First-principles data

orthorhombic KNiUS3 in Cmcm; r2SCAN; absolute local spin moment on Ni including SOC: 0.66 Bohr magnetons; absolute local spin moment on U including SOC: 1.58 Bohr magnetons; net spin magnetic moment including spin–orbit interaction: 0.91 μB per formula unit
monoclinic Ca2CeTaN4 in P2/m; r2SCAN; absolute local spin moment on Ce including SOC: 0.28 Bohr magnetons
monoclinic Cs2TaCl4F2 in C2/m; r²SCAN+rVV10; absolute local spin moment on Ta including SOC: 0.33 Bohr magnetons
trigonal ZrVI6 in P-31m; r²SCAN+U+rVV10; absolute local spin moment on V including SOC: 2.58 Bohr magnetons
rhombohedral RbOsF6 in R-3; r2SCAN; absolute local spin moment on Os including SOC: 1.37 Bohr magnetons
monoclinic CsPuO4 in P2_1/c; r²SCAN+U; absolute local spin moment on Pu including SOC: 0.93 Bohr magnetons
orthorhombic RbK2PuO5 in Immm; r²SCAN+U; absolute local spin moment on Pu including SOC: 1.07 Bohr magnetons
monoclinic Na3NpTi2S6 in C2/m; r2SCAN; absolute local spin moment on Np including SOC: 3.22 Bohr magnetons; absolute local spin moment on Ti including SOC: 0.92 Bohr magnetons; net spin magnetic moment including spin–orbit interaction: 5.87 μB per formula unit